Calculated properties

antipolar orthorhombic (Pbca) Hf0.5Zr0.5O2 with Sn on 6.25% of the cation sites, clamped to the polar phase's (001) plane at -2% biaxial strain, in its own lowest orientation, one quasi-random Hf15Zr15Sn2O64 cell / HSE06 on r2SCAN+rVV10 geometries (remark: not checked against measurements) / calculated band gap (counting any defect levels): 5.45 eV
polar orthorhombic HfO₂ (space group Pca2_1) with 3.12% of the cations replaced by Mg and 3.12% by Mo, stress-free, one quasi-random Hf30MgMoO64 cell, uniform polarization reversal through the tetragonal structure / HSE06 on r2SCAN+rVV10 geometries / calculated band gap (at the transition state): 3.47 eV